PBEsol on HSE06 geometries run on zinc-blende GaAs [F-43m], Ga on As's site next to Te on As's site, charge 0, spin 1/2, about Cs symmetry, nucleus: Ga with 4 Ga at 2.38 to 2.56 Å, part of the defect and with the most spin finished: spin-up minus spin-down electron count in the atom's Voronoi cell = 0.191 electrons